{"formula": "hydrogenated amorphous silicon carbonitride (SiCN:H) with 39% H (modelled as Si36N22C28H54)", "case": "reaction Si-CH3 + H2 → Si-H + CH4 of one molecule with one Si-CH3 bond, at one 1.87 Å bond picked as typical, with the attacked Si bonded to 1 H and 3 C, and the leaving C to 3 H and 1 Si at angles of 105°, 113° and 114° to the bond, at the transition state", "xc": "r²SCAN+rVV10", "remark": "the glass is a bond-switching model; other bonds change too", "QTAIM charge of the attacked Si center [e]": 2.78, "atoms-in-molecules (AIM) net charge of the leaving carbon [e]": -0.48, "AIM charge on the attacking hydrogen atom from the reactant molecule [e]": -0.50, "Bader charge q(H) of the transferred atom [e]": 0.09}
{"formula": "the reaction MoF* + H* → Mo* + HF* on Si-terminated Mo5Si3(110)", "xc": "harmonic transition-state theory on r²SCAN+rVV10//rev-vdW-DF2", "remark": "the same calculation in rev-vdW-DF2 missed its lab check on barriers; the saddle is only one stage's, and another may be higher; DFT didn't follow the whole path; the saddle is mainly another motion than the bond's breaking", "200 °C forward rate constant per site at unit coverages, log10(k/s⁻¹)": -12.5, "300 °C forward rate constant per site at unit coverages, log10(k/s⁻¹)": -7.7, "400 °C forward rate constant per site at unit coverages, log10(k/s⁻¹)": -4.4, "300 °C reverse rate constant per site at unit coverages, log10(k/s⁻¹)": 13.0}